Computed values

Calculations on LaCo₂Ga [P6₃/mmc] with PBEsol+SOC yield a largest spin moment on one atom of 0.731 μB and a largest orbital moment on one atom, in size of 0.040 μB.
Calculations on ZnAg [Fd-3m] with vdW-DF3-opt2 yield a density of states within about 0.2 eV of the Fermi level of 0.277 states/eV per atom.